First-principles data

- bare monoclinic ZrO2(-111), ordered monolayer of the sulfonic acid C4H10O3S (R-SO3H → RSO3* + H*, R = butyl, H* on a surface anion), 4.51 molecules per nm², 2 per cell: r2SCAN+rVV10 on rev-vdW-DF2 geometries (remark: not checked against measurements) reaction energy per molecule (from the uncoated surface and the gas, negative if favourable) -2.79 eV
- second transition state in the aqueous cleavage of the Hf-O bond of Hf(OH)3-OY(OH)2(H2O) (a cluster model of doped or mixed HfO2) by H2O2 (keeping its O-O bond), 3 further explicit waters, etchant at 1 mol/L, a path on which the metal first binds the new group; at this point: 2 H transfers: ωB97M-V/SMD//B3LYP-D4 Hf-O Wiberg bond order (bond to the leaving group) 0.51, intrinsic atomic orbital charge on the central Hf 1.73 e, intrinsic atomic orbital charge on the leaving O -0.83 e
- 4H-SiC, complex of Si on the C site and an interstitial O atom (Si_C–O_i), C_h site, net magnetic moment 0 μB at q = +2 and 1 μB at q = +1, not the lowest-energy form but a metastable one at q = +1: DFT (r2SCAN) (remark: one charge is never the lowest (negative U); such values missed their lab check) relaxation energy (charge +2, from the geometry of charge +1) 1.18 eV, Huang Rhys factor (charge +2, from the geometry of charge +1) 29, effective phonon energy (charge +2, along the +2/+1 configuration coordinate) 39 meV, relaxation energy (charge +1, from the geometry of charge +2) 0.85 eV, Huang Rhys factor (charge +1, from the geometry of charge +2) 25, effective phonon energy (charge +1, along the +2/+1 configuration coordinate) 31 meV
- bare, unpassivated (101) surface of the anatase polymorph of TiO2, O atom (bonded to C, and to Ti of the surface; one of 2 alike) of intact adsorbed Mo(CO)6, surface coverage 0.86 nm⁻²: PBEsol ΔSCF on r2SCAN+rVV10 geometries (remark: its lab check passed, but had no case like this) core-level O 1s binding energy (from the vacuum level of the adsorbate-free surface, calibrated to one measured line) 539.39 eV, core-level O 1s binding-energy shift (relative to the substrate's own line) 3.72 eV
- ligand redistribution BBr3(g) + SiH2Cl2(g) → BHBr2(g) + SiHBrCl2(g): ωB97M-V//ωB97X-D3(BJ) Eckart tunneling factor at the highest transition state (100 °C) 1, Eckart tunneling factor at the highest transition state (200 °C) 1, Eckart tunneling factor at the highest transition state (300 °C) 1, Eckart tunneling factor at the highest transition state (400 °C) 1
- amorphous In-Zn oxide (In:Zn = 1:2), Zn atom (bonded to 4 O at 1.89 to 2.08 Å), defect-free, quenched sample 7: HSE06 on r2SCAN geometries (remark: such values missed their lab check; a learned potential made the glass) quadrupole coupling C_Q of ⁶⁷Zn -27.4 MHz
- an extra Sn atom in porous organosilicate glass (SiCOH) with two methyl groups to three Si, charge +1, Fermi level at mid-gap, mean over cells' lowest sites: DD-PBE0 on r2SCAN geometries (remark: not checked against measurements; the glass is a bond-switching model) solution energy (against a free Sn atom) -1.28 eV
- SiH4 adsorbed on Br-precovered (7.9 nm⁻²) Si-terminated TaSi2(10-12), lateral cell area: 1.53 nm²: r2SCAN+rVV10//rev-vdW-DF2 (remark: the same calculation in rev-vdW-DF2 missed its lab check on clean surfaces; the surface itself rearranges; it may split as it lands; the layer has a lower arrangement that the search missed; may include a further rebuilding of the surface) adsorption energy (negative if bound) -0.20 eV
- β-Ga2O3:Ta (C2/m) with [Ta] = 1.6×10²¹ cm⁻³ (4.17% of the Ga sites), periodically repeated neutral dopants, site with 6 O neighbors and point symmetry m, r2SCAN lattice constants of the pristine host, no SOC: LAK on r2SCAN geometries (remark: not checked against measurements) mean energy of the minority-spin Ta d level in the conduction band (above the valence band edge) 5.56 eV, bottom of the minority-spin Ta d level in the conduction band (above the valence band edge) 5.25 eV, top of the minority-spin Ta d level in the conduction band (above the valence band edge) 5.91 eV, filling of the minority-spin Ta d level in the conduction band 0.0 %, share on Ta of the minority-spin Ta d level in the conduction band 64 %
- quartz (SiO2) [P3221], complex of F replacing O and Hf replacing Si (FO–HfSi), charge 0, spin 1/2, about C1 symmetry, nucleus: Si with 3 O at 1.61 to 1.62 Å, with the most spin: r2SCAN on HSE06 geometries (remark: this charge is never the stable one; the isotropic part lacks core polarization) isotropic ²⁹Si hyperfine coupling a -744 MHz, axial ²⁹Si hyperfine coupling b (A∥ = a + 2b) -41.9 MHz
- reactant-side complex (gas-phase ligand exchange, InHF2 + AlH3 → InH2F + AlH2F), spin singlet: PBE0-D3(BJ)//ωB97X-D3(BJ) (remark: not checked against measurements) enthalpy at 298 K relative to the separated reactants -75.8 kJ/mol
- A-type La2O3, complex of Al replacing La and an interstitial H atom (Al_La–H_i), charge +1, atom: Al with 4 O at 1.79 to 1.80 Å, part of the defect: PBEsol ΔSCF on r2SCAN geometries (remark: such values missed their lab check, which had only other elements) core-level Al 2p binding-energy shift (relative to Al on La's site at charge 0) 0.01 eV
- a bilayer of HfSSe (S-Hf-Se from the bottom) on ZrS2 in AbC AcB stacking, sites lettered from the bottom, anions in capitals, strained to a common lattice: r2SCAN+rVV10 (remark: not checked against measurements) valence band maximum relative to the vacuum above (at Γ) -6.145 eV, share of the valence band maximum on layer 1 from the bottom 0.00 %, share of the valence band maximum on layer 2 from the bottom 100 %, conduction band minimum relative to the vacuum above (at M) -5.289 eV, share of the conduction band minimum on layer 1 from the bottom 99 %, share of the conduction band minimum on layer 2 from the bottom 1 %
- diamond cubic Si [Fd-3m], S on Si's site next to interstitial H, in its lowest form at each charge: DFT (r2SCAN) lowest principal value of the elastic dipole (positive if it expands the crystal) (charge +1, Fermi level at the valence band top) 1.0 eV, middle principal value of the elastic dipole (positive if it expands the crystal) (charge +1, Fermi level at the valence band top) 1.0 eV, highest principal value of the elastic dipole (positive if it expands the crystal) (charge +1, Fermi level at the valence band top) 7.6 eV
- 3C polytype of SiC (F-43m) with beryllium substituting for 3.12% of the silicon at a dopant density of 1.5×10²¹ cm⁻³, non-SOC calculation, ordered array of charge-neutral dopants, undoped r2SCAN cell parameters, dopant point group 3m: HSE06 on r2SCAN geometries (remark: not checked against measurements; another form is close in energy, and other methods may prefer it; its carriers are neither clearly free nor bound) shift of the conduction band edge on doping (aligned at the host's cores) 0.138 eV, spectral weight kept by the conduction band edge 99 %, share of the conduction band edge on Be 0.7 %
- pristine InP(110), Cl atom (bonded to In of the surface) of reacted SiHCl3 (split into Cl2HSi (on P) and Cl (on In)), surface coverage 0.68 nm⁻²: HSE06 ΔSCF on r2SCAN+rVV10 geometries (remark: not checked against measurements; other products may be lower) core-level Cl 2p3/2 binding-energy shift (relative to Cl bonded to Si in gaseous SiHCl3) -4.04 eV